Computed values

We ran rMS-RPBEl on As2 Hg1 [Fmmm] and found that its formation energy is 0.25 eV/atom.